Calculated properties

- stannite Cu2ZnGeTe4, platinum replacing copper (Pt(Cu)), 1 in 10: r²SCAN+SOC substitution energy 0.75 eV
- Sc8As3PSe4 (R-3m), sulfur replacing selenium (S(Se)) (site 1 of 2), 1 in 8: r²SCAN+SOC substitution energy -0.33 eV